Simulation summary

formula  symmetry  case  theory  remark  result
MgLa₆Al  P4/mmm, tetragonal  Sn substituting for Mg (Sn_{Mg}), 1 in 4  DFT-PBEsol  -  near-Fermi-level density of states (DOS, window half-width ≈ 0.4 eV) 1.243 states/eV per atom
GaAlN2  -  (11-20) film, about 8 Å thick, with In for the outermost Al  DFT-PBEsol  -  average nearest-neighbor distance 1.900 Å; geometric thickness (center to center of the outermost atoms) 6.617 Å; separation between a replacement atom and the closest atom in the rest of the thin film 2.094 Å
Janus PtSSe  P3m1, trigonal  sheet, 3 layers  rev-vdW-DF2  -  energy of cleavage 0.50 J m⁻²
Co₂NiSi₆ (100) surface  I4/mmm, tetragonal  5.7 Å film  DFT-PBE  -  work function φ 4.86 eV
Sb₂Se₂Te  R3m, rhombohedral  sheet, 3 layers  r²SCAN+D4  doubtful  CBM depth below vacuum 4.14 eV
Ni  -  (111) film, about 10 Å thick, with Au for the outermost Ni  DFT-PBE  -  work function φ 5.02 eV
ZrO2  -  (100) film, about 7 Å thick, with Se for the outermost O  HSE06@PBE  doubtful: the step to a band edge, which was taken from another method's bands, may not hold here  E_vac − E_VBM 5.81 eV
Cd₂SSe (112̄0) surface  P3m1, trigonal  8.6 Å film  DFT-PBE  -  CBM depth below vacuum 4.29 eV